DFT results

Task: estimate the PET-OMat-S (machine-learned potential) result for Ni9Mn3PdFe2 (Imm2).
Answer: bulk modulus 157 GPa

Task: estimate the AM05 result for a tungsten-on-titanium substitution (site 1 of 2) in hexagonal TiBaO3 (P6_3/mmc) (on 1 of 6 sublattice sites) (remark: doubtful: it includes the strain energy of another functional's geometry).
Answer: substitution energy 3.34 eV

Task: estimate the PBEsol result for Ir3MoTa2 (Pmc2_1).
Answer: energy of formation -0.52 eV per atom

Task: estimate the PBEsol result for a neutral missing gallium atom (6-fold site) in AlGa8Pd6 (R-3) (30-atom simulation cell).
Answer: density of states within about 0.4 eV of the Fermi level 0.278 states/eV per atom